Formula & System & Method & Remark & Result \\
\hline
amorphous In-Ga-O with In:Ga = 1:5 & Ga atom (bonded to 4 O at 1.79 to 1.92 Å), quenched structure 5, no defects & r2SCAN meta-GGA & such values missed their lab check; a learned potential made the glass & ⁷¹Ga NMR quadrupolar coupling parameter C_Q 23.6 MHz; η_Q 0.54 \\
amorphous Ga-Zn-O with Ga:Zn = 1:2 & Ga atom (bonded to 4 O; 2.60 Å from the defect) at an O vacancy (charge +2; the missing O was bonded to 2 Ga and 2 Zn; nearest metals Zn at 2.1 Å, Ga at 2.5 Å, Ga at 2.6 Å, Ga at 2.6 Å and Zn at 2.7 Å) & r2SCAN meta-GGA & such values missed their lab check; a learned potential made the glass & ⁷¹Ga NMR quadrupolar coupling parameter C_Q 12.2 MHz; η_Q 0.44 \\
amorphous Ga-Zn-O with Ga:Zn = 1:1 & Ga atom (bonded to 4 O; 3.77 Å from the defect) at an O vacancy holding one H (charge +1; as H on metal; the missing O was bonded to 2 Ga and 1 Zn; nearest metals Ga at 1.8 Å, Ga at 1.9 Å, Zn at 2.6 Å, Zn at 2.9 Å and Ga at 3.3 Å) & LAK on r2SCAN geometries & such values missed their lab check; a learned potential made the glass; the sign means little, as η is near 1 & ⁷¹Ga NMR quadrupolar coupling parameter C_Q -15.7 MHz \\
amorphous In-Ga-Zn oxide (In:Ga:Zn = 1:4:1) & Ga atom (bonded to 4 O; 3.13 Å from the defect) at an O vacancy holding one H (charge +1; as H on metal; the missing O was bonded to 2 Ga; nearest metals Ga at 1.8 Å, Ga at 2.4 Å, Zn at 2.7 Å, Ga at 2.9 Å and Zn at 3.0 Å) & LAK on r2SCAN geometries & such values missed their lab check; a learned potential made the glass & ⁷¹Ga NMR quadrupolar coupling parameter C_Q -22.9 MHz \\
amorphous 1:3:6 indium-gallium-zinc oxide & Ga atom (bonded to 4 O; 3.51 Å from the defect) at an O vacancy holding one H (charge +1; as H on metal; the missing O was bonded to 1 In, 1 Ga and 2 Zn; nearest metals Zn at 1.9 Å, Zn at 2.0 Å, Ga at 2.4 Å, In at 2.4 Å and Zn at 2.9 Å) & HSE06 on r2SCAN geometries & such values missed their lab check; a learned potential made the glass; the sign means little, as η is near 1 & ⁷¹Ga NMR quadrupolar coupling parameter C_Q -11.2 MHz \\
amorphous Ga2O3 & Ga atom (bonded to 4 O; 3.63 Å from the defect) at interstitial H (charge +1; as a hydroxyl; nearest metals Ga at 2.3 Å, Ga at 2.4 Å, Ga at 2.4 Å, Ga at 2.5 Å and Ga at 2.9 Å) & LAK on r2SCAN geometries & such values missed their lab check; a learned potential made the glass & ⁷¹Ga NMR quadrupolar coupling parameter C_Q 20.9 MHz \\
amorphous 2:1:3 indium-gallium-zinc oxide & Ga atom (with a share of the trapped electrons; neighbours O at 1.91, 1.92 and 1.99 Å; nearest metal Zn at 2.59 Å; 1.39 Å from the defect) at an O vacancy (charge 0; the missing O was bonded to 1 Ga and 2 Zn; nearest metals Ga at 1.4 Å, Zn at 1.5 Å, Zn at 2.1 Å, Zn at 3.1 Å and In at 3.5 Å) & HSE06 on r2SCAN geometries & such values missed their lab check; a learned potential made the glass & ⁷¹Ga NMR quadrupolar coupling parameter C_Q -24.2 MHz; η_Q 0.69 \\
amorphous In-Ga-O with In:Ga = 1:2 & Ga atom (bonded to 4 O at 1.85 to 1.86 Å), quenched structure 8, no defects & HSE06 on r2SCAN geometries & such values missed their lab check; a learned potential made the glass & ⁷¹Ga NMR quadrupolar coupling parameter C_Q -7.4 MHz \\
amorphous In-Ga oxide (In:Ga = 3:1) & Ga atom (bonded to 5 O at 1.87 to 2.04 Å), defect-free, quenched sample 7 & HSE06 on r2SCAN geometries & such values missed their lab check; a learned potential made the glass & ⁷¹Ga NMR quadrupolar coupling parameter C_Q 21.9 MHz \\
amorphous In-Ga-Zn oxide (In:Ga:Zn = 4:1:1) & Ga atom (bonded to 5 O; 2.54 Å from the defect) at interstitial H (charge +1; as a hydroxyl; nearest metals Zn at 2.3 Å, Ga at 2.5 Å, In at 2.6 Å, In at 3.4 Å and In at 3.4 Å) & LAK on r2SCAN geometries & such values missed their lab check; a learned potential made the glass; includes a lasting rearrangement of the glass & ⁷¹Ga NMR quadrupolar coupling parameter C_Q 12.9 MHz \\
amorphous Ga-Zn-O with Ga:Zn = 5:1 & Ga atom (bonded to 4 O at 1.77 to 1.88 Å), quenched structure 7, no defects & HSE06 on r2SCAN geometries & such values missed their lab check; a learned potential made the glass & ⁷¹Ga NMR quadrupolar coupling parameter C_Q -22.1 MHz \\
amorphous Ga-Zn-O with Ga:Zn = 2:1 & Ga atom (bonded to 4 O at 1.83 to 1.87 Å) (the highest in coupling of 3 such), quenched structure 6, no defects & HSE06 on r2SCAN geometries & such values missed their lab check; a learned potential made the glass & ⁷¹Ga NMR quadrupolar coupling parameter C_Q 7.5 MHz \\
amorphous 3:2:1 indium-gallium-zinc oxide & Ga atom (bonded to 4 O at 1.83 to 1.88 Å), quenched structure 5, no defects & HSE06 on r2SCAN geometries & such values missed their lab check; a learned potential made the glass & ⁷¹Ga NMR quadrupolar coupling parameter C_Q 13.0 MHz \\
amorphous 2:3:1 indium-gallium-zinc oxide & Ga atom (bonded to 4 O; 3.96 Å from the defect) at an O vacancy (charge 0; the missing O was bonded to 1 In and 2 Ga; nearest metals Ga at 1.6 Å, In at 1.7 Å, Ga at 2.8 Å, Ga at 3.2 Å and Ga at 3.6 Å) & HSE06 on r2SCAN geometries & such values missed their lab check; a learned potential made the glass; includes a lasting rearrangement of the glass & ⁷¹Ga NMR quadrupolar coupling parameter C_Q 21.7 MHz \\
amorphous 1:1:2 indium-gallium-zinc oxide & Ga atom (bonded to 4 O; 3.21 Å from the defect) at an O vacancy (charge +2; the missing O was bonded to 2 In and 1 Ga; nearest metals In at 2.3 Å, In at 2.3 Å, Ga at 3.2 Å, Ga at 3.3 Å and Ga at 3.3 Å) & r2SCAN meta-GGA & such values missed their lab check; a learned potential made the glass; includes a lasting rearrangement of the glass & ⁷¹Ga NMR quadrupolar coupling parameter C_Q -17.3 MHz; η_Q 0.21 \\
amorphous In-Ga-Zn oxide (In:Ga:Zn = 3:1:1) & Ga atom (with a share of the trapped electrons; neighbours O at 1.92, 1.94 and 2.04 Å; nearest metal In at 2.76 Å; 1.43 Å from the defect) at an O vacancy with one H 2.8 Å away (charge -1; as H on metal; the missing O was bonded to 3 In and 1 Ga; the metals nearest to the vacant site are Ga at 1.4 Å, In at 2.0 Å, In at 2.5 Å, In at 3.6 Å and Ga at 3.9 Å) & HSE06 on r2SCAN geometries & such values missed their lab check; a learned potential made the glass; metals trap two of the electrons, and in HSE06 such forms are almost never as stable as charge +1; the sign means little, as η is near 1 & ⁷¹Ga NMR quadrupolar coupling parameter C_Q 24.5 MHz; η_Q 0.88 \\